DFT results

Ga3Fe5N in I4mm by DFT (PBEsol) => density 8.529 g/cm³, mean distance to the nearest neighbour 2.023 Å, lattice constant a 5.350 Å, lattice constant c 6.836 Å, mean distance from Fe to its nearest neighbour 1.837 Å, mean distance from Ga to its nearest neighbour 2.405 Å
Y4Pd2Ag in R-3m, #166 by PET-OMat-S (machine-learned potential) => bulk modulus 67 GPa
Nb2W2S5Se3 in Cm, #8, neutral Se vacancy (site 3 of 3), 24-atom supercell, elemental reference states by MS-PBEl (remark: doubtful: it includes the strain energy of another functional's geometry) => defect formation energy 3.1 eV
Zr2Ir6B in P4/mmm, #123, Sc-on-Zr substitution, 1 of 8 replaced by HSE06 hybrid DFT => substitution energy 0.1 eV